## Ru1 Te2 Zr6 in P31m, substitutional Br on the Te site (BrTe), 1 out of 6
r2SCAN+D3(BJ)-ATM results
energy of substitution: 1.45 eV

## Ba4ScBi3O12 in Im-3m, neutral O vacancy (next to 2 Bi), 40-atom cell, from the pure elements
r²SCAN results
ΔE<sub>f</sub>: 1.71 eV